Simulation summary

With DD-PBE0 on HSE06 geometries, we obtain for the C-K pair (C_Si–Kᵢ) in α-quartz silica (charge 0, spin 1/2, about C1 symmetry, nucleus: K with 7 O at 2.35 to 2.80 Å and 1 C at 3.04 Å, part of the defect, 3.04 Å from the atom with the most spin) a quadrupole coupling constant C_Q of ³⁹K of -5.92 MHz and a Voronoi spin population of the atom of 0.003 electrons.
Calculations on K incorporated on the Zn sublattice in wurtzite zinc oxide (charge 0, spin 1/2, about Cs symmetry, nucleus: K with 5 O at 2.39 to 3.16 Å, part of the defect, 2.39 Å from the atom with the most spin) with PBEsol on HSE06 geometries (remark: another electronic state than HSE06's) yield a quadrupole coupling constant C_Q of ³⁹K of -0.34 MHz and a Voronoi spin population of the atom of 0.011 electrons.